First-principles data

MgHg3S2SeTe [Cm] / DFT-r2SCAN / mean distance from Hg to its 4 nearest neighbours: 2.665 Å / mean distance from Mg to its 4 nearest neighbours: 2.605 Å
ordered Cd₀.₅Hg₀.₅Te [No. 31] / DFT-PBEsol / mean distance from Hg to its 4 nearest neighbours: 2.830 Å
BeCd₃HgTe₅ [No. 1] / DFT-r2SCAN / mean distance from Hg to its 4 nearest neighbours: 2.846 Å
CdHgZn₂Te₄ [No. 8] / DFT-HSE06 / mean distance from Hg to its 4 nearest neighbours: 2.829 Å / mean distance from Cd to its 4 nearest neighbours: 2.827 Å
ZnHgSSe [No. 9] / DFT-r2SCAN / mean distance from Hg to its 4 nearest neighbours: 2.619 Å / mean distance from Zn to its 4 nearest neighbours: 2.397 Å
ZnHg₃S₂Se₂ [No. 5] / DFT-r2SCAN / mean distance from Hg to its 4 nearest neighbours: 2.620 Å / mean distance from Zn to its 4 nearest neighbours: 2.401 Å
Cd3HgTe4 [Amm2] / DFT-PBEsol / mean distance from Hg to its 4 nearest neighbours: 2.829 Å
ZnHg₃SSeTe₂ [No. 8] / DFT-r2SCAN / mean distance from Hg to its 4 nearest neighbours: 2.742 Å / mean distance from Zn to its 4 nearest neighbours: 2.527 Å
La₂Cu₄ZnHg₃ [No. 21] / DFT-PBEsol / mean distance from Hg to its 4 nearest neighbours: 2.684 Å